Simulation summary

1. MgBi2TiO6 [R3, #146], +0.8% biaxial strain in the (0001) plane: LDA length of lattice vector a 5.567 Å, c-axis lattice parameter 13.56 Å, crystal density 8.023 g cm⁻³, average nearest-neighbor distance 2.026 Å, d_min(O–first shell) 1.885 Å, longest O–neighbour distance in the first coordination sphere 2.391 Å
2. C49 TiSi2 [Cmcm, #63], +0.5% biaxial strain in the (010) plane: PBE electronic density of states near the Fermi level (within about 0.2 eV) 0.275 states/eV per atom, strain energy 0.701 meV per atom, mean biaxial stress (tension positive) 1.681 GPa